## dissociation of adsorbed H2 into 2 adsorbed H on Co/Si-terminated CoSi(100) precovered with Cl at 8.5 atoms/nm², 1.17 nm² surface supercell
r²SCAN+rVV10//rev-vdW-DF2 results
remark: not checked against measurements; the surface itself rearranges; the slab's lower magnetic state isn't used
reaction energy for separately adsorbed reactants and products: -0.22 eV